Computed values

With PBEsol, we obtain for the point defect Sb_Se (next to 3 W) in WMoSe₂Te₂ (No. 156) (1/8 substitution) (remark: doubtful: it includes the strain energy of another functional's geometry) a substitution energy of 2.07 eV.